## A-site-ordered perovskite DyCu3Fe4O12
r²SCAN+U results
one-dimensional rms displacement of Dy atoms at 0 K: 0.037 angstrom
one-dimensional rms displacement of Cu atoms at 0 K: 0.036 angstrom
one-dimensional rms displacement of Fe atoms at 0 K: 0.038 angstrom
one-dimensional rms displacement of O atoms at 0 K: 0.054 angstrom

## orthorhombic Ag3NbTe2Se2 (space group Cmm2)
r²SCAN+rVV10 results
one-dimensional rms displacement of Ag atoms at 0 K: 0.050 angstrom
one-dimensional rms displacement of Nb atoms at 0 K: 0.037 angstrom
one-dimensional rms displacement of Te atoms at 0 K: 0.043 angstrom
one-dimensional rms displacement of Se atoms at 0 K: 0.046 angstrom

## tetragonal Mo5Ge3 (space group I4/mcm)
r²SCAN results
one-dimensional rms displacement of Mo atoms at 0 K: 0.034 angstrom
one-dimensional rms displacement of Ge atoms at 0 K: 0.037 angstrom

## MgGaAlTe2Se2 (space group P1)
r²SCAN+rVV10 results
one-dimensional rms displacement of Mg atoms at 0 K: 0.062 angstrom
one-dimensional rms displacement of Ga atoms at 0 K: 0.045 angstrom
one-dimensional rms displacement of Al atoms at 0 K: 0.054 angstrom
one-dimensional rms displacement of Te atoms at 0 K: 0.042 angstrom
one-dimensional rms displacement of Se atoms at 0 K: 0.046 angstrom

## monoclinic Ca6Ni5O15 (space group P21)
r²SCAN+U results
one-dimensional rms displacement of Ca atoms at 0 K: 0.049 angstrom
one-dimensional rms displacement of Ni atoms at 0 K: 0.035 angstrom
one-dimensional rms displacement of O atoms at 0 K: 0.056 angstrom

## ScUS3 (space group Cmcm)
r²SCAN results
one-dimensional rms displacement of Sc atoms at 0 K: 0.045 angstrom
one-dimensional rms displacement of U atoms at 0 K: 0.032 angstrom
one-dimensional rms displacement of S atoms at 0 K: 0.050 angstrom

## orthorhombic KNaAl2O(AsO4)2 (space group Pnma)
r²SCAN results
one-dimensional rms displacement of K atoms at 0 K: 0.065 angstrom
one-dimensional rms displacement of Na atoms at 0 K: 0.077 angstrom
one-dimensional rms displacement of Al atoms at 0 K: 0.045 angstrom
one-dimensional rms displacement of As atoms at 0 K: 0.035 angstrom
one-dimensional rms displacement of O atoms at 0 K: 0.059 angstrom

## C14 TaFe2
r²SCAN results
one-dimensional rms displacement of Ta atoms at 0 K: 0.030 angstrom
one-dimensional rms displacement of Fe atoms at 0 K: 0.038 angstrom

## RuO2 (space group P42/mnm)
r²SCAN results
one-dimensional rms displacement of Ru atoms at 0 K: 0.029 angstrom
one-dimensional rms displacement of O atoms at 0 K: 0.050 angstrom

## Gd6OsO12 (space group R-3)
r²SCAN results
one-dimensional rms displacement of Gd atoms at 0 K: 0.031 angstrom
one-dimensional rms displacement of Os atoms at 0 K: 0.026 angstrom
one-dimensional rms displacement of O atoms at 0 K: 0.056 angstrom

## monoclinic Al2CrO5 (space group C2/c)
r²SCAN+U results
one-dimensional rms displacement of Al atoms at 0 K: 0.042 angstrom
one-dimensional rms displacement of Cr atoms at 0 K: 0.035 angstrom
one-dimensional rms displacement of O atoms at 0 K: 0.049 angstrom

## tetragonal Pr2O2Te (space group I4/mmm)
r²SCAN results
one-dimensional rms displacement of Pr atoms at 0 K: 0.033 angstrom
one-dimensional rms displacement of O atoms at 0 K: 0.055 angstrom
one-dimensional rms displacement of Te atoms at 0 K: 0.042 angstrom

## Ca2ZnPN (space group P21/m)
r²SCAN results
one-dimensional rms displacement of Ca atoms at 0 K: 0.049 angstrom
one-dimensional rms displacement of Zn atoms at 0 K: 0.044 angstrom
one-dimensional rms displacement of P atoms at 0 K: 0.053 angstrom
one-dimensional rms displacement of N atoms at 0 K: 0.059 angstrom

## TaPtAl (space group F-43m)
r²SCAN results
one-dimensional rms displacement of Ta atoms at 0 K: 0.027 angstrom
one-dimensional rms displacement of Pt atoms at 0 K: 0.027 angstrom
one-dimensional rms displacement of Al atoms at 0 K: 0.047 angstrom

## orthorhombic BaCaMgP2 (space group Cmc21)
r²SCAN+rVV10 results
one-dimensional rms displacement of Ba atoms at 0 K: 0.041 angstrom
one-dimensional rms displacement of Ca atoms at 0 K: 0.052 angstrom
one-dimensional rms displacement of Mg atoms at 0 K: 0.057 angstrom
one-dimensional rms displacement of P atoms at 0 K: 0.053 angstrom

## tetragonal Zr3Al2 (space group P42/mnm)
r²SCAN results
one-dimensional rms displacement of Zr atoms at 0 K: 0.039 angstrom
one-dimensional rms displacement of Al atoms at 0 K: 0.051 angstrom